rev-vdW-DF2 run on RuOF4 adsorbed on Ru(0001) precovered with 7.9 CO per nm², 1.02 nm² cell finished: net atoms-in-molecules (AIM) charge of the adsorbate = -1.69 e, Δφ on adsorption = 0.70 eV, top harmonic vibrational frequency of the adsorbed species = 608 cm^-1
rev-vdW-DF2 run on MoOCl3 adsorbed on Mo(110) precovered with 10.7 H per nm², 1.12 nm² cell (remark: it may split as it lands) finished: net atoms-in-molecules (AIM) charge of the adsorbate = -1.76 e, Δφ on adsorption = -0.09 eV, top harmonic vibrational frequency of the adsorbed species = 491 cm^-1